As measured, unstrained Rh1 Sn2 (C16, I4/mcm) has a = 6.4, c = 5.64 Å (above 500 C form). As measured, unstrained Rh1 Sn2 (CoGe2 type) has a density of 9.39 g/cm³ (low-temperature form). According to r2SCAN, tetragonal Rh1 Sn2 [I4/mcm, no. 140] ((110) in-plane biaxial strain of +1%) has a lattice constant a of 6.441 Å, a lattice constant c of 5.766 Å, a density of 9.450 g/cm³, a mean distance to the nearest neighbour of 2.806 Å, a shortest distance from Rh to its first shell of neighbours of 2.797 Å and a longest distance from Rh to its first shell of neighbours of 2.883 Å. At the r²SCAN+rVV10 level, trigonal Hf2 S4 Te2 Zr1 [P3m1, no. 156] shows a density of states within about 0.2 eV of the Fermi level of 0.199 states/eV per atom. According to r²SCAN+SOC, orthorhombic Lu1 Pd1 [Cmcm, no. 63] has a formation energy of -0.96 eV per atom. According to r2SCAN, CrB-type VB [Cmcm] (+2.4% biaxial strain in the (100) plane, other dimensions held) (remark: without LO-TO splitting) has a highest zone-center phonon of 722 cm⁻¹.